{"formula": "Au3GaBi2", "sg": "I4/mmm", "xc": "SevenNet-0 (machine-learned potential)", "lowest optical-branch frequency at the BZ center (negative for an imaginary mode) [cm-1]": -25.96}
{"formula": "cubic Mn3CdN", "sg": "Pm-3m, cubic", "xc": "HSE", "remark": "not the ground state; without LO-TO splitting", "highest optical phonon frequency at Γ [cm-1]": 484}
{"formula": "rhombohedral CdIn2SiO6", "sg": "R-3, rhombohedral", "xc": "GGA-PBEsol", "volume [Å³/atom]": 11}
{"formula": "rhombohedral Mg2Cu3As", "sg": "R-3m, rhombohedral", "xc": "HSE", "lowest optical-branch frequency at the BZ center (negative for an imaginary mode) [cm-1]": 79.90}
{"formula": "orthorhombic Li2H4O2BrI", "sg": "Pmm2, orthorhombic", "case": "uniaxial [001] strain of +1%, laterally clamped", "xc": "GGA-PBEsol", "calculated band gap [eV]": 3.8}
{"formula": "tetragonal Sr2NbO4", "sg": "I4/mmm, tetragonal", "case": "at a pressure of 10 GPa", "xc": "r2SCAN+D3(BJ)", "density of states within about 0.2 eV of the Fermi energy [states/eV per atom]": 0.373}
{"formula": "cubic In3Ga", "sg": "Pm-3m, cubic", "xc": "GGA-PBEsol", "density of states within about 0.2 eV of the Fermi energy [states/eV per atom]": 0.483, "average Fermi velocity [10⁵ m/s]": 11.32}
{"formula": "trigonal SnPbS2", "sg": "P-3m1, trigonal", "xc": "HSE", "volume [Å³/atom]": 26}
{"formula": "In6P4AsSb", "sg": "P3m1", "xc": "r²SCAN", "remark": "without LO-TO splitting", "highest optical phonon frequency at Γ [cm-1]": 325}
{"formula": "monoclinic Sc3Bi2Te", "sg": "C2/m, monoclinic", "xc": "GGA-PBEsol", "remark": "doubtful: it relaxed to a cell whose proportions differ from the given one's by over 8%", "density of states within about 0.4 eV of the Fermi energy [states/eV per atom]": 0.475, "ω_max(Γ) of the simulation cell [cm-1]": 212.3}
{"formula": "rhombohedral LaPt2Al", "sg": "R-3m, rhombohedral", "xc": "PET-OMat-S (machine-learned potential)", "volume [Å³/atom]": 21}
{"formula": "cubic Be3HgS4", "sg": "P-43m, cubic", "xc": "GGA-PBEsol", "calculated band gap [eV]": 2.3}
{"formula": "chalcopyrite AGS", "sg": "I-42d, tetragonal", "measured": "band gap = 2.55 eV (chalcopyrite)", "xc": "HSE12s", "calculated smallest direct gap [eV]": 2.434}
{"formula": "rhombohedral Pb3SnO6", "sg": "R-3, rhombohedral", "case": "at a pressure of 6 GPa", "xc": "PBEsol0", "volume [Å³/atom]": 13}
{"formula": "tetragonal ScZnIn2", "sg": "P4/mmm, tetragonal", "xc": "WC", "density of states within about 0.2 eV of the Fermi energy [states/eV per atom]": 0.332, "average Fermi velocity [10⁵ m/s]": 7.794, "Hill shear modulus [GPa]": 50.15, "aggregate Young's modulus Y (VRH) [GPa]": 124.2, "elastic tensor component C11 [GPa]": 137.2, "elastic tensor component C12 [GPa]": 50.30}
{"formula": "Mg2Si2PSbAs2", "sg": "C2", "xc": "LDA", "harmonic average of the effective mass of holes over crystal directions [m0]": 0.231, "excess enthalpy over a mechanical mixture of C2 Mg2Si2PAs3 and C2 Mg2Si2PSb3 [meV per atom]": 7.245}
{"formula": "tetragonal Al6P5As", "sg": "P-4m2, tetragonal", "xc": "r²SCAN", "lowest optical-branch frequency at the BZ center (negative for an imaginary mode) [cm-1]": 83.37, "κ_l,avg (300 K) [W/mK]": 54.56, "phonon thermal conductivity perpendicular to the c-axis at 300 K [W/mK]": 64.26, "κ_L along the c axis at 300 K [W/mK]": 35.17, "isotropic average of the lattice thermal conductivity tensor at 300 K in the absence of isotopic disorder [W/mK]": 54.56}
{"formula": "orthorhombic InGa2AlSb4", "sg": "Amm2, orthorhombic", "case": "biaxially strained by -2% in the (100) plane", "xc": "r²SCAN", "unit-cell parameter a [Å]": 4.478, "unit-cell edge length b [Å]": 8.658, "length of lattice vector c [Å]": 12.26, "density ρ [g/cc]": 5.367, "average distance from each atom to its closest neighbor [Å]": 2.652, "minimum first-shell distance around Al [Å]": 2.649}
{"formula": "monoclinic Ca3NF3", "sg": "P2_1/m, monoclinic", "xc": "PET-MAD-S 1.6 (machine-learned potential)", "Hill shear modulus [GPa]": 41.76, "aggregate Young's modulus Y (VRH) [GPa]": 104.0, "ν_VRH": 0.246, "longitudinal sound speed in the polycrystalline material [km s⁻¹]": 6.445, "transverse elastic wave velocity in the polycrystal [km s⁻¹]": 3.742, "elastic Debye temperature θ_D [K]": 498.9}
{"formula": "monoclinic GeSi3C6", "sg": "Cm, monoclinic", "case": "at a pressure of 5 GPa", "xc": "r2SCAN+SOC", "density of states within about 0.2 eV of the Fermi energy [states/eV per atom]": 0.139}
{"formula": "rhombohedral MgSnBr6", "sg": "R-3, rhombohedral", "case": "+3% equibiaxial strain in (0001), other strain components zero", "xc": "GGA-PBEsol", "remark": "without LO-TO splitting", "highest optical phonon frequency at Γ [cm-1]": 216}
{"formula": "orthorhombic ZrTiTa2Mo6", "sg": "Amm2, orthorhombic", "xc": "r²SCAN", "formation enthalpy [eV/atom]": 0.0}
{"formula": "tetragonal ZnBiO2I", "sg": "I4mm, tetragonal", "xc": "GGA-PBEsol", "static dielectric constant": 30}
{"formula": "Ti4Mo", "sg": "I4/m", "xc": "r2SCAN+rVV10", "density of states within about 0.2 eV of the Fermi energy [states/eV per atom]": 1.494}